First-principles data

formula  space group  functional  result
Co2Ge  Pnma  r2SCAN  width of the hyperbolic range of photon energy 0.00 eV; chroma C* 5; lightness L* 79; redness a* 1; yellowness b* 5; least plasma energy over polarisations 2.93 eV
Ba2ZnSi3  Fmmm  r2SCAN  width of the hyperbolic range of photon energy 0.00 eV; chroma C* 5; lightness L* 67; redness a* -5; yellowness b* -2; least plasma energy over polarisations 1.60 eV
Ca5Si7  P-62m  r2SCAN  width of the hyperbolic range of photon energy 0.00 eV; chroma C* 6; lightness L* 68; redness a* 0.00; yellowness b* -6; least plasma energy over polarisations 1.26 eV
Ta8Ir  I4/mmm  r2SCAN+rVV10  width of the hyperbolic range of photon energy 0.00 eV; chroma C* 5; lightness L* 81; redness a* 1; yellowness b* 5; least plasma energy over polarisations 4.48 eV
Sb3Se4  R-3m  r2SCAN  width of the hyperbolic range of photon energy 0.00 eV; chroma C* 5; lightness L* 86; redness a* -4; yellowness b* 2; least plasma energy over polarisations 2.75 eV
Sc3Ni2Ga9  Immm  r2SCAN  width of the hyperbolic range of photon energy 0.00 eV; chroma C* 2; lightness L* 80; redness a* 0.00; yellowness b* 2; least plasma energy over polarisations 2.48 eV
Bi4Sb3Te  Pm  r2SCAN+rVV10  width of the hyperbolic range of photon energy 0.00 eV; chroma C* 1; lightness L* 94; redness a* 0.00; yellowness b* -1; least plasma energy over polarisations 4.32 eV
MgTa2N3  P6_3/mcm  r2SCAN  width of the hyperbolic range of photon energy 0.00 eV; chroma C* 3; lightness L* 72; redness a* 2; yellowness b* 2; share of sunlight that a flat surface absorbs 58 %
Zr4C3N  R-3m  r2SCAN  width of the hyperbolic range of photon energy 0.00 eV; chroma C* 5; lightness L* 67; redness a* -5; yellowness b* -2; least plasma energy over polarisations 3.25 eV
Zr4AgIn3  I4/mmm  r2SCAN  width of the hyperbolic range of photon energy 0.00 eV; chroma C* 1; lightness L* 73; redness a* 1; yellowness b* -1; least plasma energy over polarisations 2.81 eV
Pd3Zn  P4/mmm  r2SCAN  width of the hyperbolic range of photon energy 0.00 eV; chroma C* 5; lightness L* 82; redness a* 1; yellowness b* 5; least plasma energy over polarisations 5.40 eV
Hf4NiBi2  I4/mcm  r2SCAN  width of the hyperbolic range of photon energy 0.00 eV; chroma C* 4; lightness L* 74; redness a* 2; yellowness b* 4; least plasma energy over polarisations 1.99 eV